Q: What does r2SCANh give for Th₂Se₅ (Pbcn)?
A: The computed lowest direct bandgap is 1.61 eV, the density ρ is 8.27 g cm⁻³ and the signed distance to the hull of all other phases (positive above) is 6 meV per atom.
In experiments on Th2Se5 (tetragonal, P42/nmc), the density is 8.34 g/cm³ (calculated from X-ray cell).

Task: estimate the PBE0 result for SrHf(BO₃)₂ (R3̄).
Answer: low-frequency dielectric constant 10.6

Task: estimate the HSE06 result for Ca3Fe2Zr2SiO12 (I41/acd).
Answer: computed lowest direct bandgap 4.37 eV

Q: What does PBEsol give for ordered Mg₀.₈Zn₀.₂O (C2/m) (temperature: 300)?
A: The phonon contribution to the thermal conductivity along c at 300 K (Peierls–Boltzmann equation, GGA-PBEsol) is 12.20 W/m-K.

Task: estimate the r2SCAN+U with independent particles and r2SCAN+U's gap result for Ba₈Y₄CuW₃O₂₄ (I4/mmm).
Answer: electronic contribution to the relative permittivity at the independent-particle level 4.70, optical absorption coefficient α at 589 nm 0.04 per μm and photovoltaic efficiency limit for an absorber thickness of 30 nm 1.17 %

Task: estimate the Kwant, on bands from HSE06 with spin-orbit coupling result for Na₄Ba₃P₄ (Immm) (remark: or more, for an indirect gap, without phonons).
Answer: zero-bias tunnelling resistance-area product R0A 5 log₁₀ of Ω cm²

Task: estimate the r2SCAN+rVV10 result for Cd₃Te₂S (P3m1).
Answer: a-axis lattice thermal conductivity at 300 K (r2SCAN, phonon BTE) 3.24 W/m-K, κph(300 K) parallel to b from the Peierls–Boltzmann equation at the r²SCAN level 3.24 W/m-K, c-axis lattice thermal conductivity at 300 K from the Boltzmann transport equation with r2SCAN 2.85 W/m-K, Λ50 at 300 K (phonon BTE, r2SCAN) 73.7 nm, average LTC at 300 K excluding isotope scattering, from r2SCAN Boltzmann transport calculations 3.14 W/m-K and r2SCAN BTE 4ph share of heat-carrying phonon scattering at T = 300 K 32.0 %

Task: estimate the r2SCAN result for La₃HgO (110) (Imma).
Answer: surface formation energy 0.90 J/m2

Q: What does HSE06, on the structure from r2SCAN+rVV10 give for alpha-GeSe (Pnma)?
A: The high-frequency dielectric constant (HSE06) is 12.27.

Task: estimate the r2SCAN+D4 result for Li₅BiS₄ (P2/m).
Answer: shear modulus G 28 GPa and Young modulus 69 GPa

Task: estimate the r2SCAN+rVV10 result for PtInGe (F4̄3m).
Answer: volume 19.9 Å³ per atom

Task: estimate the r2SCAN with spin-orbit coupling result for CdSnSb₂ (I4̄2d).
Answer: band gap calculated with r2SCAN including spin-orbit coupling 0.02 eV

Task: estimate the r2SCAN+rVV10 result for YAs₃S₆ (101̄0) (R3̄) (remark: perhaps lowered by a distortion).
Answer: surface formation energy 0.16 J/m2

Q: What does r2SCAN's bands fitted to HSE06's (with spin-orbit coupling) give for CuGaSeS (Cc) (temperature: 600, bands: hse06, carriers: electrons, doping: 19)?
A: The Eg of the adopted band structure in HSE06 with spin-orbit interaction is 1.72 eV.

Task: estimate the r2SCAN+rVV10 result for sodium octahydrotriborate (031) (Pmmn).
Answer: surface formation energy 0.21 J/m2

Task: estimate the linear response in r2SCAN result for Nb₃SiC (Cmcm).
Answer: dimensionless e-ph coupling constant 0.46